Simulation summary

r²SCAN run on Ti3Au2C2 (0001) surface (R-3m) finished: work function = 3.63 eV
r²SCAN run on BaSr2Mg2Cu2As2P2 (11-23) surface (P-3) finished: surface energy = 0.67 J/m²
DD-r2SCANH with spin-orbit coupling run on Zr3Ti6SbO20 (P1) finished: excess of the least direct gap over the band gap by DD-r2SCANH = 0.02 eV
r²SCAN run on Pd3B (Cmcm), (131) surface finished: work function = 4.78 eV